{"formula": "Ti₃NbC₄", "sg": "R3̄m", "xc": "PBE", "density ρ [g/cm3]": 5.643, "average nearest-neighbour interatomic distance [Å]": 2.181, "unit-cell parameter a [Å]": 3.097, "cell parameter along the c axis [Å]": 30.25, "average Ti-site bond length (6 nearest neighbors) [Å]": 2.180}
{"formula": "MoW₂O₉", "sg": "Cmmm", "case": "-1.5% axial strain in the [001] direction", "xc": "PBE", "elastic strain energy [meV/atom]": 6.302, "uniaxial stress (+ tensile, − compressive) [GPa]": -8.621}
{"formula": "As2S3", "case": "sheet", "xc": "PBEsol", "unit-cell parameter a [Å]": 4.152, "b lattice parameter [Å]": 11.38, "average nearest-neighbour interatomic distance [Å]": 2.267, "thickness between the outermost atoms [Å]": 2.674}
{"formula": "InBP₂", "sg": "R3m", "xc": "PW91", "heat of formation [eV atom⁻¹]": 0.11}
{"formula": "CdTe (cadmium telluride)", "sg": "P6₄22", "case": "-1% axial strain in the [0001] direction", "xc": "PBEsol", "elastic strain energy [meV/atom]": 0.409, "uniaxial stress (+ tensile, − compressive) [GPa]": -0.432}
{"formula": "PbSbAsO6", "sg": "P312", "case": "+2.4% biaxial strain in the (0001) plane, other dimensions held", "xc": "HSE06", "theoretical minimum direct energy gap [eV]": 3.327}
{"formula": "BaSrZr₂O₆", "sg": "Fm3̄m", "case": "in the BaCaZr₂O₆ lattice", "xc": "PBEsol", "frequency of the lowest Γ-point optical mode (negative values denote imaginary frequencies) [cm⁻¹]": -153.9}
{"formula": "PtCo₇Ge₇Si", "sg": "Cm", "case": "(010) in-plane biaxial strain of -1%", "xc": "PBE", "remark": "doubtful", "electronic density of states near the Fermi level (within about 0.4 eV) [states/eV per atom]": 0.589}